Calculated properties

orthorhombic ordered W$_{0.5}$Mo$_{0.5}$Se$_2$ (Cmm2) / HSE06 with spin–orbit coupling / equilibrium electron-hole pair density of the undoped crystal at 900 K 2.1e+16 per cm³